First-principles data

Formula; Space group; System; Theory; Remark; Result
gaseous La(OH)(OiPr)2; -; name: hydroxodiisopropoxolanthanum; ωB97M-V//ωB97X-D3(BJ); -; "O 2p AO contribution to the ionized MO (vertical ionization) 70 %; H 1s AO contribution to the ionized MO (vertical ionization) 12 %; C 2p AO contribution to the ionized MO (vertical ionization) 11 %; root-mean-square radius of the orbital emptied on vertical ionisation 1.5 Å"
c-indium oxide; -; Zn_In-H_i associate, on the In site with 6 O neighbours at a mean 2.19 Å, net spin 1 μB at charge +1 and 0 μB at charge 0, in a metastable form at charge 0; DD-r²SCAN; "the carrier changes its orbital on the way; the host also self-traps holes; such barriers missed their lab check, and real ones can be far lower"; E_b (Marcus), hole capture, q = 0 0.00 eV
Rh(acac)(CO)2 adsorbed on Rh(211) precovered with 5.6 CH3 per nm²; -; 1.78 nm² cell, acac: acetylacetonate; optB88-vdW//rev-vdW-DF2; "the same calculation in rev-vdW-DF2 missed its lab check on clean surfaces; an adsorbed state may be short-lived"; adsorption energy difference from the bare surface (positive if weaker) 1.75 eV
reaction CoCp(CO)2* → CoCp(CO)* + CO* on Co/Si-terminated CoSi(100) precovered with 15.4 H per nm²; -; 1.56 nm² cell; harmonic transition-state theory on rev-vdW-DF2; "this method missed its lab check on clean surfaces' barriers; the barrier may be too high, as the path starts above the reactants' lowest state; may be too fast, as any rise to the separated fragments isn't counted"; "log10 k_f(200 °C) in s⁻¹ 6.2; log10 k_f(300 °C) in s⁻¹ 7.3; log10 k_f(400 °C) in s⁻¹ 8.1; log10 of the probability of reaction per impinging gas molecule at 300 °C, provided the layer does not block it -0.1"
cobalt disilicide; Fm-3m; Ca_Si; RPBE on r²SCAN geometries; not checked against measurements; Ca impurity formation energy, referenced to bulk Ca and bulk Si 2.84 eV
tetragonal (P42/nmc) Hf0.5Zr0.5O2 with Sc on 6.25% of the cation sites and H on 3.12% of the anion sites; -; stress-free, one quasi-random Hf15Zr15Sc2O62H2 cell; r²SCAN+rVV10; -; "Q_Bader(Sc), mean 2.12 e; Q_Bader(Hf), mean 2.74 e; Q_Bader(Zr), mean 2.69 e; Q_Bader(O), mean -1.36 e; Q_Bader(H), mean -0.62 e"
tetragonal polymorph of HfO2 (P42/nmc) with 3.12% of its cation sites taken by La and 3.12% by P; -; stress-free, one quasi-random Hf30LaPO64 cell; r²SCAN+rVV10; "not checked against measurements; the tetragonal cell is distorted, and is tetragonal only on average"; "shortest edge length of the pseudo-cubic unit cell 5.069 Å; intermediate-length cell edge in the pseudocubic setting 5.075 Å; longest pseudocubic lattice constant 5.194 Å"
hydroxylated monoclinic ZrO2(-111), with 4.5 bridging OH per nm²; -; "surface Zr atom (bonded to 6 O, and to N of the adsorbate; 1.5 Å below the adsorbate-free surface's top heavy atom) beside the adsorbed product of the step O-Hf(NEtMe)3* + H2O → O-Hf(NEtMe)2(OH)* + HNEtMe (earlier: Hf(NEtMe)4 binds at O-H and loses NEtMe as HNEtMe), coverage 0.75 per nm²"; r²SCAN on r²SCAN+rVV10 geometries; the product may have lower forms; "Q_Bader of Zr (ground state) 2.64 e; final-state partial charge on Zr from Bader analysis, including the charge of the core hole 2.67 e"
F occupying the oxygen site in a-InGaZnO4; -; at an O site originally bonded to Ga at 1.89 Å, Zn at 2.02 Å, In at 2.18 Å; HSE06; "a learned potential made the glass; not checked against measurements; one site in one model"; Fermi level, counted upwards from the conduction band minimum, at which the ion takes two electrons and parts into a neutral O vacancy and a distant ion (charge +1) 0.81 eV
α-cristobalite SiO2(101) with 4.9 single silanols per nm²; -; "band of the Si-O stretch of OH bonded to Si (mixed with the motion of the slab's own bonds; bend of OH bonded to Si; the higher in wavenumber of 2 such; 6 modes per cell) at the reacting site after the step Zr-O-H* + HfCl4 → Zr-O-HfCl3* + HCl (earlier: ZrCl4 binds at O-H and loses Cl as HCl, then H2O replaces the grafted group's Cl with OH, releasing HCl (three times)), 1.6 nm² cell"; GGA-PBEsol; the product may have lower forms; avg. bond length (stretching bonds) 1.628 Å
amorphous In-Zn oxide (In:Zn = 5:1); -; "O atom (bonded to 2 In and 2 Zn; 2.88 Å from the defect) at interstitial H (charge -1; as a hydroxyl; nearest metals Zn at 2.2 Å, In at 2.4 Å, In at 2.5 Å, In at 2.7 Å and In at 3.1 Å)"; LAK on r²SCAN geometries; "such values missed their lab check; a learned potential made the glass; the structure isn't a minimum in HSE06; it may ionize in a larger cell; metals trap two of the electrons, and in HSE06 such forms are almost never as stable as charge +1; includes a lasting rearrangement of the glass"; nuclear quadrupole coupling constant C_Q of ¹⁷O 1.69 MHz
initially bare Ru(10-10), after adsorbing 8.7 Br per nm²; -; removal of one surface atom as RuBr3(g), 0.92 nm² cell; RPBE//r²SCAN+rVV10; "not checked against measurements; an upper bound; r2SCAN+rVV10's magnetism here may be an artefact"; energy required for removal at the least strongly held site found, any ligands being taken from the surface 4.44 eV
monoclinic HfO2(010) sandwiched between TiN(001) electrodes with an excess of 3.7 O atoms/nm²; -; "O atom (bonded to 1 Ti at 1.87 Å and 2 Hf at 2.07 to 2.27 Å; 2.0 Å from the defect's centre; 2.1 Å into the monoclinic HfO2(010) from the electrode's outer plane) at a Ti vacancy (in the electrode's outer plane) in a stack"; PBEsol ΔSCF on r²SCAN geometries; "atoms' shifts narrowly missed their lab check; one small model of the interface; includes a wider rearrangement of the stack; atoms move off their sites; the oxide's binding energies are probably too high"; O 1s CEBE (zero at E_F, scale calibrated to one measured line) 530.88 eV
the reaction SiIN(C(CH3)(NCH(CH3)2))(CH(CH3)2)* → SiN(C(CH3)(NCH(CH3)2))(CH(CH3)2)* + I* on Ni/Si-terminated NiSi(010) (axes b < a < c); -; -; rev-vdW-DF2; -; "stretched Si-I bond length in the TS geometry (bond breaking) 3.08 Å; ν_imag of the transition state (magnitude, slab frozen) 30 cm-1; net Bader charge on the adsorbate in the activated complex -0.75 e; zero-point energy contribution to the forward activation barrier -0.02 eV"
reaction Cu(P(CH3)3)(Cp)* + O* → Cu(P(CH3)3)* + cyclo[CH(O)CHCHCHCH]* on Cu(111); -; -; optB88-vdW//rev-vdW-DF2; this method puts whole depositions too far uphill; ΔE of reaction with adsorbates at infinite separation 0.43 eV
SiGeSeTe in SnS-type monolayer form, Si and Se up, Ge and Te down; -; relaxed from a polar start; GGA-PBEsol; "not checked against measurements; another form is lower than the polar one"; "E_VBM − E_vac (top side) -4.291 eV; CB edge position vs. top vacuum level -3.769 eV"
reaction Ir(C2H4)2(Cp)* → Ir(C2H4)2* + (Cp)* on Ir(211) precovered with 1.6 (Cp) per nm²; -; 1.82 nm² cell; harmonic transition-state theory on RPBE//rev-vdW-DF2; "the barrier may be too high, as the path starts above the reactants' lowest state; the saddle has no imaginary mode on a rigid slab; may be too fast, as any rise to the separated fragments isn't counted"; log10 of the probability of reaction per impinging gas molecule at 300 °C, provided the layer does not block it -13.6
hafnium diboride; P6/mmm; Pt_i migration; r²SCAN; -; "m_Pt, lowest-energy state 0 μB; relaxation volume in the lowest-energy state 30.5 Å^3; d_min(Pt-B) in the lowest-energy configuration 2.05 Å; d_min(Pt-Hf) in the lowest-energy configuration 2.64 Å"
dimerized Si(100) (2×1) with a single Cl chemisorbed on every dimer atom; -; recoil ejection of SiCl from the surface, kick 25° from the outward normal at a random open azimuth to the group SiCl as a whole, which has 3 Si-Si bonds to the surface and whose Si lies 1.94 Å below the highest atom, 1.18 nm² cell at 0 K; r²SCAN; this method missed its lab check on differences between elements' cohesive energies; frozen-fragment dissociation energy for loss of neutral SiCl 6.23 eV
gas-phase dissociative electron attachment e⁻ + Co(NH2)(cod) → Co(cod)⁻ + NH2; -; cod: 1,5-cyclooctadiene; PBE0-D3(BJ)//ωB97X-D3(BJ); "not checked against measurements; a ground state's spin is unsure"; thermochemical threshold E_th(0 K) 3.06 eV
V_O near the a-Al2O3/a-SiO2 interface; -; 5.2 Å into the amorphous Al2O3 from interface 1; r²SCAN; "one site in one model; a metastable level in HSE06; includes a wider rearrangement of the stack; the carrier is trapped on other atoms nearby; the same calculation in HSE06 missed its lab check"; E(+1/0) − E_V, with E_V of amorphous Al2O3 3.36 eV
rutile tin dioxide; P42/mnm; N_O-Zn_Sn associate, charge 0, spin 1/2, about C1 symmetry, nucleus: Zn with 5 O at 1.92 to 2.22 Å, part of the defect, 2.46 Å from the atom with the most spin; r²SCAN on HSE06 geometries; -; "⁶⁷Zn quadrupolar coupling constant C_Q 16.5 MHz; Voronoi spin population of the atom 0.018 electrons"
clean TiN(100); -; etch step XeF2(g) → 2 F (each on 1 Ti) + Xe (near the surface, with no covalent bond to it) (XeF2 breaking its Xe-F bond), 1.16 nm² cell; r²SCAN+rVV10; not checked against measurements; ΔE from the separated reactants to the product -8.19 eV
cobalt substituted for aluminum at the coincidence interface of NiAl(110) and oxygen-terminated alpha-quartz SiO2(0001); -; substituting on the most compressed Al site, one solute atom per 1.74 nm², matched at 15:8 surface cells, rotated by 30°, SiO2 strained by 2.9% and 0.8%; r²SCAN; "not checked against measurements; an idealized interface, with no sites tried inside the SiO2; the partner has distorted"; solute segregation energy, referenced to a substitutional site in bulk NiAl (negative values favour segregation) 1.46 eV
strontium titanate; Pm-3m; (111) surface, cubic perovskite structure, 15.8 Å slab, relaxed in the 1×1 cell, a cut that shares one atomic plane's atoms between the two sides, with O outermost on one side and Sr and O on the other; r²SCAN; "in r2SCAN the structure is unstable, or nearly so, even before it's strained; may depend on the slab's thickness; may be a surface state"; "ionization potential of the O-terminated surface 7.35 eV; ionization potential of the side terminated by Sr and O 5.22 eV"
Sb(N(CH3)2)3(g) + HI(g) → Sb(N(CH3)2)2I(g) + HN(CH3)2(g); -; -; ωB97X-D3(BJ); -; "distance between the Sb and N atoms of the reacting bond in the first reactant 2.01 Å; Sb–N Mayer bond order in the first reactant (reacting bond) 0.89; Hirshfeld charge of Sb in the first reactant 0.45 e; internuclear distance of the reacting H–I bond in the second reactant 1.61 Å; Mayer bond order of the second reactant's reacting hydrogen–iodine bond 0.99"
interstitially incorporated Mg in amorphous Zn2SiO4; -; mean over cells' lowest sites; DD-PBE0 on r²SCAN geometries; "not checked against measurements; a learned potential made the glass; charge or spin leaves the guest in some cells; a charge between them is left out, as it didn't stay on the guest"; charge-state transition level (2+/0) referenced to the VBM 4.25 eV
amorphous gallium zinc oxide with an atomic Ga:Zn ratio of 5:1; -; "O atom (neighbours Ga at 1.91 Å (which has 4 O), Ga at 1.92 Å (4 O), Ga at 1.95 Å (5 O); 1.63 Å from the defect) at an O vacancy (charge +2; the missing O was bonded to 2 Ga and 1 Zn; nearest metals Ga at 1.8 Å, Zn at 2.4 Å, Ga at 2.5 Å, Ga at 3.2 Å and Ga at 3.5 Å), 1 eV broadening, energy scale calibrated to ZnO's measured peak"; r²SCAN with a full core hole; "not checked against measurements; a learned potential made the glass"; "absolute height of the 1st of 3 peaks in the oxygen K-edge absorption spectrum 1.41 Mb; O K-edge absorption cross section at the 2nd of 3 peaks 0.83 Mb; absolute height of the 3rd of 3 oxygen K-edge absorption peaks 0.65 Mb"
monoclinic hafnium oxide; P21/c; Ba_Hf-Cu_i associate, charge +1, spin 1, about C1 symmetry, nucleus: Ba with 8 O at 2.38 to 3.25 Å, part of the defect, 3.16 Å from the atom with the most spin; PBEsol on HSE06 geometries; the isotropic part lacks core polarization; "isotropic ¹³⁷Ba hyperfine coupling a 40.0 MHz; anisotropic ¹³⁷Ba hyperfine parameter b (A∥ = a + 2b) 17.4 MHz"
H-terminated Ge(001)-(2×1); -; reaction H* + H* → H2(g) (recombinative desorption) at neighbouring atoms of two dimers in one row (Ge-H and Si-H), 2.56 nm² cell; RPBE//r²SCAN+rVV10; not checked against measurements; "ΔE to the non-interacting products (reaction energy) 1.66 eV; ΔE(ads. products), pre-desorption reaction energy 1.69 eV; energy required to desorb the gaseous product -0.03 eV"
H transfer from adsorbed CH3CH2CH2CH2 to the Si/Ti-terminated C54-TiSi2(131) surface (unit cell with a < b < c) to give CH3CH2CH2CH* and H*; -; -; rev-vdW-DF2; this method missed its lab check; transition-state energy relative to the adsorbed reactant 0.78 eV
single CuInP2S6-type layer of AgGaP2Se6; -; relaxed from a polar start; PBEsol with spin-orbit coupling; "not checked against measurements; it has no polar well"; "VBM at Γ relative to the vacuum level above -5.316 eV; conduction band minimum at Γ relative to the top vacuum level -4.359 eV"